DFT results

compound & space group & system & method & volume [Å^3/atom] \\
\hline
MgZn6O7 & C2/m & +1.2% uniaxial strain along [010] & MACE-MPA-0+D3(BJ) (machine-learned potential) & 9.9 \\